{"compound": "RbKPdC2", "space_group": "P3m1", "method": "RPA@r2SCAN", "E_form [eV/atom]": -0.07}
{"compound": "monoclinic Sc2TaC2", "space_group": "C2/c", "method": "HSE06", "E_form [eV/atom]": -0.75}
{"compound": "CdAu5Ag2", "space_group": "Immm", "method": "r2SCAN+SOC", "remark": "doubtful: it includes the strain energy of another functional's geometry", "E_form [eV/atom]": -0.11}
{"compound": "rhombohedral CaCu2Sn", "space_group": "R-3m", "method": "r2SCAN+rVV10", "E_form [eV/atom]": -0.26}
{"compound": "trigonal Hf5ZrO3", "space_group": "P31m", "method": "HSE06", "E_form [eV/atom]": -1.77}
{"compound": "monoclinic Ba2MgB2S6", "space_group": "C2/m", "method": "PBEsol", "E_form [eV/atom]": -1.30}
{"compound": "BaScGa", "space_group": "P4/nmm", "method": "revTPSS", "E_form [eV/atom]": -0.39}
{"compound": "BaLaPt4", "space_group": "F-43m", "method": "r2SCAN+SOC", "E_form [eV/atom]": -0.94}